Calculated properties

Compound	System	Theory	Remark	⁹¹Zr Fermi contact term A_iso [MHz]
monoclinic zirconia	(Nb(Zr)–Ga(Zr)) defect complex, charge -1, spin 1/2, about C1 symmetry, nucleus: Zr with 7 O at 2.06 to 2.27 Å, 3.43 Å from the atom with the most spin	PBEsol on HSE06 geometries	hardly checked against measurements for such a metal; the isotropic part is numerically unsure by about 3 MHz; the isotropic part lacks core polarization	-12.5